We ran r²SCAN+U on Li<sub>2</sub>NiP<sub>2</sub>O<sub>7</sub> in P2<sub>1</sub> and found that its ⟨μ<sub>spin</sub>(Ni)⟩ including induced moments is 2 Bohr magnetons. When intermetallic TaCoRh in P6<sub>3</sub>/mmc is calculated with r2SCAN meta-GGA, the ⟨μ<sub>spin</sub>(Co)⟩ including induced moments is 0.81 Bohr magnetons. We ran r2SCAN meta-GGA on Cu<sub>2</sub>AsO<sub>4</sub> in I4<sub>1</sub>/amd and found that its ⟨μ<sub>spin</sub>(Cu)⟩ including induced moments is 0.50 Bohr magnetons. When the cesium silver chromium iodide Cs<sub>2</sub>AgCrI<sub>6</sub> in Fm-3m is calculated with r²SCAN+U+rVV10, the ⟨μ<sub>spin</sub>(Cr)⟩ including induced moments is 3 Bohr magnetons. When SrMnIrP2 in I-4m2 is calculated with r2SCAN meta-GGA, the ⟨μ<sub>spin</sub>(Mn)⟩ including induced moments is 2.87 Bohr magnetons. When MnPtGeO6 in P-31c is calculated with r²SCAN+U, the ⟨μ<sub>spin</sub>(Mn)⟩ including induced moments is 3 Bohr magnetons. When the barium cobalt sulfide BaCo<sub>2</sub>S<sub>3</sub> in Cmcm is calculated with r2SCAN meta-GGA, the ⟨μ<sub>spin</sub>(Co)⟩ including induced moments is 2.47 Bohr magnetons. We ran r2SCAN meta-GGA on CuTi<sub>2</sub>O<sub>2</sub>(PO<sub>4</sub>)<sub>2</sub> in P2<sub>1</sub>/c and found that its ⟨μ<sub>spin</sub>(Cu)⟩ including induced moments is 1 Bohr magnetons. We ran r2SCAN meta-GGA on the chromium manganese silicide Cr<sub>5</sub>MnSi<sub>2</sub> in P-4m2 and found that its ⟨μ<sub>spin</sub>(Mn)⟩ including induced moments is 1.83 Bohr magnetons. We ran r²SCAN+U on MnTe<sub>6</sub>O<sub>13</sub> in R-3 and found that its ⟨μ<sub>spin</sub>(Mn)⟩ including induced moments is 5 Bohr magnetons. When the hafnium manganese germanide Hf<sub>6</sub>MnGe<sub>2</sub> in P-62m is calculated with r2SCAN meta-GGA, the ⟨μ<sub>spin</sub>(Mn)⟩ including induced moments is 2.57 Bohr magnetons. We ran r²SCAN+U+rVV10 on the rubidium magnesium titanium bromide RbMgTiBr<sub>6</sub> in C2/c and found that its ⟨μ<sub>spin</sub>(Ti)⟩ including induced moments is 1 Bohr magnetons. We ran r2SCAN meta-GGA on the calcium magnesium germanide Ca<sub>2</sub>MgGe<sub>2</sub> in P4/mbm and found that its ⟨μ<sub>spin</sub>(Ca)⟩ including induced moments is 0.14 Bohr magnetons and its ⟨μ<sub>spin</sub>(Mg)⟩ including induced moments is 0.12 Bohr magnetons. When the francium molybdenum chloride Fr<sub>3</sub>MoCl<sub>6</sub> in P-31c is calculated with r²SCAN+U+rVV10, the ⟨μ<sub>spin</sub>(Mo)⟩ including induced moments is 3 Bohr magnetons. We ran r²SCAN+U+rVV10 on the rubidium thallium manganese chloride RbTlMnCl<sub>4</sub> in P2<sub>1</sub>/m and found that its ⟨μ<sub>spin</sub>(Mn)⟩ including induced moments is 5 Bohr magnetons. When C<sub>7</sub>H<sub>11</sub>MnN<sub>5</sub>O<sub>7</sub> in P-1 is calculated with r²SCAN+rVV10, the ⟨μ<sub>spin</sub>(Mn)⟩ including induced moments is 5 Bohr magnetons. We ran r2SCAN meta-GGA on NbCoPd in Cmcm and found that its ⟨μ<sub>spin</sub>(Co)⟩ including induced moments is 1.05 Bohr magnetons. When NaTcH<sub>2</sub>Cl<sub>8</sub> in C2/m is calculated with r2SCAN meta-GGA, the ⟨μ<sub>spin</sub>(Tc)⟩ including induced moments is 2 Bohr magnetons. We ran r²SCAN+U on Rb<sub>3</sub>Mn<sub>2</sub>Cl<sub>2</sub>F<sub>5</sub> in I4/mmm and found that its ⟨μ<sub>spin</sub>(Mn)⟩ including induced moments is 5 Bohr magnetons. We ran r2SCAN meta-GGA on the gadolinium tantalum oxide GdTaO<sub>4</sub> in Cmc2<sub>1</sub> and found that its ⟨μ<sub>spin</sub>(Gd)⟩ including induced moments is 7 Bohr magnetons. We ran r²SCAN+U+rVV10 on CsKFe2Br8 in P-1 and found that its ⟨μ<sub>spin</sub>(Fe)⟩ including induced moments is 5 Bohr magnetons. We ran r2SCAN meta-GGA on ZrFeGe2 in P4/nmm, tetragonal and found that its ⟨μ<sub>spin</sub>(Fe)⟩ including induced moments is 2.83 Bohr magnetons. We ran r²SCAN+U on the lithium iron rhodium oxide Li<sub>3</sub>FeRhO<sub>5</sub> in P-1 and found that its ⟨μ<sub>spin</sub>(Fe)⟩ including induced moments is 5 Bohr magnetons and its ⟨μ<sub>spin</sub>(Rh)⟩ including induced moments is 1 Bohr magnetons. When Sr<sub>2</sub>NiO<sub>3</sub>F in I4mm is calculated with r2SCAN meta-GGA, the ⟨μ<sub>spin</sub>(Ni)⟩ including induced moments is 1 Bohr magnetons.